{"compound": "Co in place of one Ru atom 3.0 Å below the Ru(10-10) surface", "method": "BEEF-vdW on rescaled rev-vdW-DF2 geometries", "remark": "the same calculation in rev-vdW-DF2 missed its lab check on pure metals; its moment differs between functionals, so its structure may too; a lower magnetic state may have been missed; reference state: its moment differs between functionals, so its structure may too; reference state: a lower magnetic state may have been missed", "E_seg (vs. equivalent site 4.6 Å deep, negative when this site is preferred) [eV]": 0.08}
{"compound": "amorphous Ga-Zn-O with Ga:Zn = 1:5", "system": "O atom (bonded to 1 Ga and 3 Zn; to 1 Ga and 2 Zn without the defect; 3.43 Å from the defect) at interstitial H (charge -1; as a hydroxyl; nearest metals Zn at 2.4 Å, Zn at 2.6 Å, Zn at 2.7 Å, Zn at 2.7 Å and Zn at 2.7 Å)", "method": "LAK on r²SCAN geometries", "remark": "such values missed their lab check; a learned potential made the glass; metals trap two of the electrons, and in HSE06 such forms are almost never as stable as charge +1; includes a lasting rearrangement of the glass", "C_Q (e²qQ/h) of ¹⁷O [MHz]": -3.16}
{"compound": "amorphous In2O3 (a-In2O3)", "system": "O atom (bonded to 4 In; 3.48 Å from the defect) at interstitial H (charge +1; as a hydroxyl; nearest metals In at 2.6 Å, In at 2.6 Å, In at 2.6 Å, In at 2.7 Å and In at 2.8 Å)", "method": "r²SCAN", "remark": "such values missed their lab check; a learned potential made the glass", "C_Q (e²qQ/h) of ¹⁷O [MHz]": 3.18, "EFG asymmetry parameter η": 0.59}
{"compound": "amorphous GeO2", "system": "one NH3 molecule, at one cell's bottleneck, in a ring of 7 Ge and 7 O atoms, centred 1.79 Å from the nearest atom of the undisturbed glass, closest contact H to O 1.69 Å, at the transition state", "method": "r²SCAN+rVV10", "remark": "a learned potential made the glass; a lower path may be missing", "harmonic wavenumber ν̃ of the 7th highest guest mode in a rigid glass matrix [cm^-1]": 980, "harmonic wavenumber ν̃ of the 8th highest guest mode in a rigid glass matrix [cm^-1]": 860, "harmonic wavenumber ν̃ of the 9th highest guest mode in a rigid glass matrix [cm^-1]": 530, "harmonic wavenumber ν̃ of the 10th highest guest mode in a rigid glass matrix [cm^-1]": 440, "harmonic wavenumber ν̃ of the 11th highest guest mode in a rigid glass matrix [cm^-1]": 200}
{"compound": "bare α-Al2O3(0001)", "system": "N atom (bonded to 2 C and Ta, and to Al of the surface; one of 2 alike) of intact adsorbed Ta(NtBu)(NEt2)3, coverage 0.73 per nm²", "method": "PBEsol ΔSCF on r²SCAN+rVV10 geometries", "remark": "not checked against measurements; partly dissociated, with a bond stretched by over 18%", "ΔBE N 1s (ref. N bonded to 2 C and Ta in gaseous Ta(NtBu)(NEt2)3) [eV]": 0.28}
{"compound": "aqueous conversion of [Fe(C4H4O6)(OH)(H2O)3]⁻ (distorted trigonal bipyramidal, quintet, ligand bound by 1 carboxyl O, protonated at alcohol O ×2) to [Fe(C4H3O6)(H2O)3]⁻ (octahedral, quintet, ligand bound by 1 alcohol O, 1 alcohol OH and 1 carboxyl O, protonated at coordinated alcohol O)", "system": "balanced by liquid water; ligand, in any protonation state: L-tartrate", "method": "PBE0-D3(BJ)/SMD//B3LYP-D4 with no outer waters", "remark": "not checked against measurements", "standard Gibbs free energy change at 25 °C [kJ/mol]": 7.9}
{"compound": "(Ca, Ti) co-doped layered hexagonal Al0.67Sc0.33N with 2.08% Ca and 2.08% Ti on the cation sites, layers held flat", "system": "no applied stress, one SQS realization with cell contents Al30Sc16TiCaN48", "method": "r²SCAN+rVV10", "remark": "not checked against measurements", "ΔE relative to wurtzite [meV per formula unit]": 66.1}
{"compound": "the reaction CH3NCH2* → CH3NCH* + H* on Sc/Si-terminated ScSi(010) (axes c < a < b)", "method": "harmonic transition-state theory on r²SCAN+rVV10//rev-vdW-DF2", "remark": "the same calculation in rev-vdW-DF2 missed its lab check on barriers", "log₁₀ of the forward rate constant k_f (s⁻¹) at 200 °C": 6.0, "log₁₀ of the forward rate constant k_f (s⁻¹) at 300 °C": 7.3, "log₁₀ of the forward rate constant k_f (s⁻¹) at 400 °C": 8.2, "log10 k_b (s⁻¹ per site, unit coverages) at 300 °C": 6.7, "log10 of the probability of reaction per surface impingement from the gas at 300 °C": 0.0}